Calculated properties

Sr₅Sn₂As₆ (Pbam)
functional: G0W0 with spin-orbit coupling
computed band gap: 0.9 eV